Simulation summary

atomic Cl adsorbed on α-quartz SiO2(0001) with 9.7 geminal silanols per nm², coverage of 0.70 nm⁻² by r²SCAN+rVV10 -> deformation energy of the surface 0.21 eV, interaction energy between the distorted adsorbate and distorted surface -0.63 eV, E$_c$^nl contribution to E$_{ads}$ -0.10 eV, ZPE change on adsorption 0.02 eV, largest harmonic wavenumber of the adsorbed species 158 1/cm
iPrOH adsorbed on hydroxylated α-Al2O3(0001), with 15.3 bridging OH per nm², coverage 0.73 per nm², intact by r²SCAN+rVV10 -> deformation energy of the surface 0.08 eV, E$_{def}$(adsorbate) 0.04 eV, interaction energy between the distorted adsorbate and distorted surface -0.94 eV, E$_c$^nl contribution to E$_{ads}$ -0.25 eV
ethylenediamine adsorbed on bare Cu(111), coverage 1.14 per nm², intact by r²SCAN+rVV10 -> deformation energy of the surface 0.13 eV, E$_{def}$(adsorbate) 0.23 eV, interaction energy between the distorted adsorbate and distorted surface -1.81 eV, E$_c$^nl contribution to E$_{ads}$ -0.42 eV
Ta(NMe2)5 adsorbed on Si(111), with one H on each top Si atom, molecular adsorbate, areal density 0.87 nm⁻² by r²SCAN+rVV10 -> deformation energy of the surface 0.01 eV, E$_{def}$(adsorbate) 0.06 eV, interaction energy between the distorted adsorbate and distorted surface -0.60 eV, E$_c$^nl contribution to E$_{ads}$ -0.54 eV
AlMe2Cl adsorbed on fluorinated monoclinic HfO2(001), with 7.6 bridging F per nm², molecular adsorbate, areal density 0.95 nm⁻² by r²SCAN+rVV10 (remark: one of several forms of this termination; the surface is metastable, as it has a lower form) -> deformation energy of the surface 0.54 eV, E$_{def}$(adsorbate) 0.66 eV, interaction energy between the distorted adsorbate and distorted surface -3.34 eV, E$_c$^nl contribution to E$_{ads}$ -0.40 eV
benzaldehyde adsorbed on hydroxylated monoclinic ZrO2(-111), with 4.5 bridging OH per nm², molecular adsorbate, areal density 0.75 nm⁻² by r²SCAN+rVV10 (remark: a bond of the surface opens) -> deformation energy of the surface 1.27 eV, E$_{def}$(adsorbate) 1.45 eV, interaction energy between the distorted adsorbate and distorted surface -4.14 eV, E$_c$^nl contribution to E$_{ads}$ -0.53 eV
CO adsorption complex on clean Al(111), molecular adsorbate, areal density 0.91 nm⁻² by r²SCAN+rVV10 -> deformation energy of the surface 0.00 eV, E$_{def}$(adsorbate) 0.02 eV, interaction energy between the distorted adsorbate and distorted surface -0.56 eV, E$_c$^nl contribution to E$_{ads}$ -0.10 eV, ZPE change on adsorption 0.04 eV, largest harmonic wavenumber of the adsorbed species 2018 1/cm
amorphous Si$_3$N$_4$ with 4.3 NH$_2$ and 4.3 NH per nm², with adsorbed WF$_6$, molecular adsorbate, areal density 0.86 nm⁻² by r²SCAN+rVV10 (remark: partly dissociated, with a bond stretched by over 18%; one small patch, and a learned potential made the glass; the surface is metastable, as it has a lower form) -> deformation energy of the surface 1.69 eV, E$_{def}$(adsorbate) 4.12 eV, interaction energy between the distorted adsorbate and distorted surface -7.18 eV, E$_c$^nl contribution to E$_{ads}$ -0.47 eV